Simulation summary

Pnma YAlO₃(100)/I-42d CuGaS₂(110) heterojunction
functional: r2SCAN+rVV10 with HSE06 band edges
band offset VBM(film) − VBM(substrate): -3.01 eV
band offset CBM(film) − CBM(substrate): 2.16 eV

I-42d MgGeAs₂(110) deposited on Fd-3m Ge(110)
functional: r2SCAN+rVV10
work of separation: 1.92 J/m^2
minimum distance across the interface d_min: 2.42 Å
interfacial dipole: -0.367 eV

1L-YOBr/1L-BiOI
functional: r2SCAN+rVV10
binding energy E_b: 10.5 meV/Å²
interlayer spacing: 3.69 Å
interfacial dipole: 0.0509 eV

Fm-3m Xe(111)/F-43m InP(111)B heterojunction, coincidence cell 3
functional: r2SCAN+rVV10 with HSE06 band edges
band offset VBM(film) − VBM(substrate): -3.31 eV
band offset CBM(film) − CBM(substrate): 2.28 eV

interface between Ca₃Ba and amorphous HfSiO₄
functional: r2SCAN with HSE06 band edges
remark: a learned potential made the glass; doubtful
Schottky barrier Φ_p: 5.11 eV

Pnma Sb₂S₃(100) deposited on I4₁/amd BaCu₂O₂(001)
functional: r2SCAN+rVV10
work of separation: 0.688 J/m^2
minimum distance across the interface d_min: 2.03 Å
interfacial dipole: 1.62 eV

GaSb/In₀.₁₈₇₅Al₀.₂₅Ga₀.₅₆₂₅Sb heterostructure (substrate: GaSb(001))
functional: HSE06 + SOC
band offset CBM(second layer) − CBM(first layer): 0.175 eV
band offset VBM(first layer) − VBM(second layer): 0.0417 eV
calculated energy gap of the first layer: 0.589 eV
calculated energy gap of the second layer: 0.806 eV

Mg3Sn2O7 (space group Cmc21)
functional: derived from HSE06 and from an estimate of the branch point (r2SCAN)
shifted CNL position E_CNL − E_C: -0.129 eV

P2₁/c As₂Se₃(010)/Pna2₁ BiInO₃(010) heterojunction
functional: r2SCAN+rVV10 with HSE06 band edges
band offset VBM(film) − VBM(substrate): 1.12 eV
band offset CBM(film) − CBM(substrate): -0.750 eV

interface between Cu₃Au and amorphous HfO₂
functional: r2SCAN with HSE06 band edges
remark: a learned potential made the glass; doubtful
Schottky barrier Φ_p: 3.65 eV

Pnnm Pd₂B(101) deposited on Pmc2₁ InGaN₂(010) [wurtzite (10-10)]
functional: r2SCAN+rVV10
minimum distance across the interface d_min: 1.39 Å
interfacial dipole: 0.673 eV

Fm-3m LiH(100) deposited on P4₂/mnm TiO₂(100)
functional: r2SCAN+rVV10
work of separation: 0.908 J/m^2
minimum distance across the interface d_min: 1.79 Å
interfacial dipole: -1.71 eV

Fm-3m PbS(110) on P3221 SiO2(01-11)
functional: r2SCAN+rVV10
work of separation: 0.330 J/m^2
minimum distance across the interface d_min: 2.09 Å
interfacial dipole: -0.635 eV

SrTi₀.₇₅Zr₀.₂₅O₃/Sr₀.₅Ca₀.₅Hf₀.₂₅Ti₀.₇₅O₃ heterostructure (substrate: CaZrO₃(001))
functional: a dielectric-dependent hybrid + SOC
remark: this method failed a lab check: barrier for electrons
band offset CBM(second layer) − CBM(first layer): 0.120 eV

Cmce Ga(100) on P63/mmc Ti(0001)
functional: r2SCAN+rVV10
work of separation: 3.38 J/m^2
minimum distance across the interface d_min: 2.59 Å
contact potential difference Φ(film) − Φ(substrate): -0.227 eV

I4/mmm WSi₂(001) deposited on Im-3m Cs(110), coincidence cell 3
functional: r2SCAN+rVV10
work of separation: 1.01 J/m^2
minimum distance across the interface d_min: 3.48 Å
contact potential difference Φ(film) − Φ(substrate): 2.52 eV

4H SiC(11-20) on Pnma Sr2Sn(100)
functional: r2SCAN+rVV10
work of separation: 1.39 J/m^2
minimum distance across the interface d_min: 2.63 Å
interfacial dipole: 2.33 eV

AlGaSb₂(110) covered by Na
functional: r2SCAN with HSE06 band edges
remark: this method failed a lab check: a barrier's change between two contacts on one III–V crystal; this method failed a lab check: a barrier's change between two nitrides or other such compounds on Si or Ge
Schottky barrier Φ_n: 0.175 eV
Schottky barrier Φ_p: 0.673 eV

PbHfO₃/SrHfO₃ heterostructure (substrate: Sr₀.₅Pb₀.₅HfO₃(001))
functional: a dielectric-dependent hybrid + SOC
remark: this method failed a lab check: barrier for electrons
band offset CBM(second layer) − CBM(first layer): 1.62 eV

P-3m1 Co₂AlSi₂(01-11) deposited on Fm-3m Au(100), coincidence cell 3
functional: r2SCAN+rVV10
work of separation: 2.60 J/m^2
minimum distance across the interface d_min: 2.36 Å
contact potential difference Φ(film) − Φ(substrate): -0.446 eV

ZnSe
functional: HSE06
calculated minimum vertical gap between the valence and conduction bands: 2.48 eV
experiment: band gap = 2.7 eV (zincblende, 298 K)

P212121 As2O5(100) on F-43m ZnTe(100)
functional: r2SCAN+rVV10
work of separation: 1.43 J/m^2
minimum distance across the interface d_min: 1.93 Å
interfacial dipole: 1.12 eV

IrO2 on Si(111)
functional: r2SCAN with HSE06 band edges
remark: this method failed a lab check: a barrier's change between two nitrides or other such compounds on Si or Ge
Schottky barrier Φ_n: 0.565 eV
Schottky barrier Φ_p: 0.554 eV

P4/mmm BaNb₇O₉(001) deposited on Fm-3m Cu(111)
functional: r2SCAN+rVV10
work of separation: 1.34 J/m^2
minimum distance across the interface d_min: 2.30 Å
contact potential difference Φ(film) − Φ(substrate): -1.73 eV